Formula, Symmetry, System, Method, Remark, Result
α-PbO2-type TiO2 with 3 Sn for Ti in 8 formula units, -, "one quasi-random cell, stress-free, space group P1", r²SCAN+rVV10, not checked against measurements; the α-PbO2-type cell's phonons weren't tested, mean bond length of Sn 2.046 Å; effective coordination number of Sn 5.9; mean bond length of Ti 1.945 Å; effective coordination number of Ti 5.4
"fluorinated (010)-oriented beta-phase Ga2O3, fluorine areal density 11.6×10¹⁴ cm⁻²", -, "ligand transfer F* + TiCl4 → Cl* + TiFCl3, which hands Cl to a top Ga atom (originally bonded to 3 F and 2 O; already with 1 Cl in place of as many F), in-plane supercell area: 1.37 nm2", RPBE//r²SCAN+rVV10, "r2SCAN+rVV10 missed its lab check on barriers; a higher saddle may lie on the way; a lower path may exist; the ligand ends on another atom; the surface is metastable, as it has a lower form", "overall barrier (largest rise from any state to a later one, desorption included) 1.27 eV"
OH-terminated amorphous TiO2 (4.1 OH nm⁻²), -, "reaction O-H* + Hf(NMe2)4 → O-Hf(NMe2)3* + HNMe2 (Hf(NMe2)4 = tetrakis(dimethylamido)hafnium) at a full inhibitor layer of trimethoxy(propyl)silane (bound by Si(nPr)(OMe)3 + H* → SiC5H13O2* + CH4O; 2.0 per nm²), less one molecule per cell,, supercell area 1.46 nm², p_gas = 10 Pa", transition-state theory on HSE06-D3(BJ)//r²SCAN+rVV10, "not checked against measurements; from a constrained structure, not a true saddle; one patch of a glass that a learned potential made; with estimated vibrations", Arrhenius activation energy of the reaction from the adsorbed state (250 °C) 0.14 eV; log10 of the rate constant of the reaction from the adsorbed state in s⁻¹ (250 °C) 7.9; log10 of the reverse rate constant in s⁻¹ (250 °C) 1.6; log10 of the reaction probability per collision (250 °C) -1.8
OH-terminated amorphous HfO2 (6.7 OH nm⁻²), -, "reaction O-H* + MoCl5 → O-MoCl4* + HCl at a full inhibitor layer of 3-hexyne (bound by hexyne + H* → C6H11*; 2.5 per nm²), 1.19 nm² periodic slab model", HSE06-D3(BJ)//r²SCAN+rVV10, not checked against measurements; an unconfirmed saddle; one patch of a glass that a learned potential made, "transition-state energy (relative to the separated reactants) -0.39 eV; shift of the transition-state energy by the inhibitor (inhibited less uninhibited surface, each at its best site) 1.97 eV"
P4mm PbZr0.5Ti0.5O3(001) ferroelectric capacitor with NiO2-terminated LaNiO3(001) top and bottom electrodes in short circuit, -, "17 cation planes thick, ending in PbO, ordered alloy, cubic perovskite LaNiO3 strained to fit the film, abrupt single-domain model", LDA on r²SCAN+rVV10 geometries, "not checked against measurements; the electrode is strained by up to 5.1%; sensitive to spin; carriers spilled into the film in r2SCAN+rVV10, so barriers and fields reflect a pinned band edge, not the interface", out-of-plane electric field in the film (negative if it opposes the polarization) -3.1 MV/cm
the gas-phase protolysis TaCl5 + (CH3)3CNH2 → Ta((CH3)3CNH)Cl4 + HCl, -, -, PW6B95-D3(BJ)//ωB97X-D3(BJ), the same calculation in ωB97M-V missed its lab check on transition metals' reaction enthalpies, reaction enthalpy at 298 K 17.0 kJ/mol
4H-carborundum, P6_3mc, "(C_i–H_i) defect complex, 4H polytype, charge 0, spin 1/2, about Cs symmetry, nucleus: C with 1 C at 1.40 Å and 2 Si at 1.77 to 1.78 Å, part of the defect and with the most spin", HSE06, -, isotropic ¹³C hyperfine coupling a 45.7 MHz; axial ¹³C hyperfine coupling b (A∥ = a + 2b) 55.3 MHz; net spin on the atom (in its Voronoi cell) 0.590 electrons; net s spin on the atom (in its PAW sphere) 0.016 electrons; net p spin on the atom (in its PAW sphere) 0.301 electrons
titanium disilicide, Cmcm, "Al_Si center, Wyckoff 4c site of Si, shortest interatomic distance 2.38 Å (to Si)", RPBE + defect scattering theory, not checked against measurements, residual resistivity in the dilute limit (averaged over directions) 5.30 μΩ cm per at.%